Compound & System & Method & Remark & Result \\
\hline
a-HfSiO$_{4}$ & reaction Si-O + CH3OH → Si-OCH3 + H-O of one molecule with one Si-O bond, at one 1.62 Å bond picked for a low transition state, with the attacked Si bonded to 4 O, and the leaving O to 1 Si and 2 Hf at angles of 93° and 171° to the bond & r2SCAN+rVV10 & a learned potential made the glass; other bonds change too; the highest of 2 saddles; the attacked bond doesn't fully break; a higher saddle may lie on the way & zero-point correction to the transition-state energy (relative to the free gas and the empty glass) 0.01 eV \\
amorphous GeO2 & reaction Ge-O + HBr → Ge-Br + H-O of one molecule with one Ge-O bond, at one 1.74 Å bond picked for a low product, with the attacked Ge bonded to 4 O, and the leaving O to 2 Ge at an angle of 136° to the bond & r2SCAN+rVV10 & a learned potential made the glass; the attacked bond doesn't fully break & zero-point correction to the transition-state energy (relative to the free gas and the empty glass) 0.00 eV; zero-point correction to the reaction energy (from the free gas and the empty glass) 0.15 eV \\
a-GeSe & reaction Ge-Ge + HCl → Ge-Cl + H-Ge of one molecule with one Ge-Ge bond, at one 2.47 Å bond picked as typical, with the attacked Ge bonded to 2 Se and 2 Ge, and the leaving Ge to 2 Se and 2 Ge at angles of 91°, 102° and 151° to the bond & r2SCAN+rVV10 & a learned potential made the glass; the highest of 2 saddles; a higher saddle may lie on the way & zero-point correction to the transition-state energy (relative to the free gas and the empty glass) -0.01 eV \\
bare NiO(100) surface & etch step SF4(g) → F (on 1 Ni) + SF3 (on 2 Ni and 1 O), with the surface's Ni-O parted (SF4 breaking its S-F bond), 1.38 nm² cell & r2SCAN+rVV10 & no Hubbard U; the saddle covers only a later part of the step & zero-point correction to the transition-state energy (relative to the separated reactants) 0.01 eV \\
F-terminated bixbyite In$_{2}$O$_{3}$(111) (3.4 F nm⁻²) & ligand transfer F* + Al(CH3)3 → CH3* + AlF(CH3)2, which hands CH3 to a top In atom (originally bonded to 3 O and 3 F; already with 1 CH3 in place of as many F), 1.78 nm² cell & r2SCAN+rVV10 & other bonds change too & zero-point correction to the transition-state energy (relative to the separated reactants) 0.03 eV; zero-point correction to the reaction energy (from the separated reactants to the separated products) 0.02 eV \\
a-La$_{2}$O$_{3}$ & reaction La-O + H2 → La-H + H-O of one molecule with one La-O bond, at one 2.41 Å bond picked as typical, with the attacked La bonded to 7 O, and the leaving O to 3 La at angles of 104° and 122° to the bond & r2SCAN+rVV10 & a learned potential made the glass; other bonds change too; the attacked bond doesn't fully break; includes a lasting rearrangement of the glass; the product is barely a minimum & zero-point correction to the transition-state energy (relative to the free gas and the empty glass) 0.10 eV; zero-point correction to the reaction energy (from the free gas and the empty glass) 0.14 eV \\
Si-rich a-SiN:H with 13 at.% H (Si$_{52}$N$_{56}$H$_{16}$ model) & reaction Si-Si + H2 → Si-H + H-Si of one molecule with one Si-Si bond, at one 2.37 Å bond picked as typical, with the attacked Si bonded to 2 N and 2 Si, and the leaving Si to 1 H, 2 N and 1 Si at angles of 100°, 114° and 119° to the bond & r2SCAN+rVV10 & the glass is a bond-switching model; other bonds change too; the highest of 2 saddles; a higher saddle may lie on the way & zero-point correction to the transition-state energy (relative to the free gas and the empty glass) 0.09 eV \\